DFT results

Formula	Symmetry	Case	Functional	Bandwidth W of the frontier d manifold [eV]	Maximum hopping amplitude t_max of the frontier d bands [eV]	Frontier d-level spread [eV]
Cr₂SiO₄	P4₂/mcm	bands: r2scan	r2SCAN	3.96	0.807	0.64
Sr₆ZrTi₃Tc₂O₁₈	C2/m	bands: r2scan	r2SCAN	1.09	0.190	0.06